Simulation summary

Within r²SCAN, Hf₄CoGa in P4/nbm is found to have a formation energy of -0.3 eV per atom.

Within r²SCAN, TlCu₂O₂ in Imma is found to have a formation energy of -0.7 eV per atom.

AlTi₂V₂N₃ in P6₃/mmc was studied in r²SCAN, where its formation energy equals -1.4 eV per atom.

NaCuTe in P4/nmm was studied in r²SCAN, where its formation energy equals -0.6 eV per atom.

LiCdPO4 in Pna21 was studied in r²SCAN, where its formation energy equals -2.3 eV per atom.

LiCuZrTe3 in C2/m was studied in B3LYP, where its formation energy equals -0.9 eV per atom.

Ru in Fm-3m was studied in r²SCAN, where its formation energy equals 0.1 eV per atom.

Ca₂FePdO₆ in P2₁/c was studied in r2SCAN+U, where its formation energy equals -2.0 eV per atom.

Mg4GeSi in R-3m was studied in HSE06, where its formation energy equals -0.3 eV per atom.

Hf₆NiBi₂ in P-62m was studied in r²SCAN, where its formation energy equals -0.3 eV per atom.

Within r2SCAN+rVV10, CsIOF4 in Pnma is found to have a formation energy of -1.9 eV per atom.

ZrMoN in P4/nmm was studied in PBEsol, where its formation energy equals -1.3 eV per atom.